First-principles data

Formula & Space group & Method & Softest optical mode frequency at q = 0 (negative if unstable) [cm⁻¹] \\
\hline
Sr2Sn3O8 & C2/m, No. 12 & DFT (PBEsol) & 109.1 \\
Mg2PtSn & P4/mmm, No. 123 & DFT-LDA & 56.02 \\
Ba3LaAg4 & P4/mmm, No. 123 & DFT (PBEsol) & 26.86 \\
V4Ru4Ni5 & I4/m, No. 87 & DFT (PBEsol) & 84.63 \\
Fe2Ni5 & C2/c, No. 15 & EAM (force field) & 116.0 \\
Sr2Pt2InSn3 & Cm & DFT (PBEsol) & 59.92 \\
AuAg2SiSe4 & I-42m, No. 121 & DFT (PBEsol) & 23.69 \\
Cs2TlSb & P21/m & PET-MAD-S 1.6 (machine-learned potential) & 20.99 \\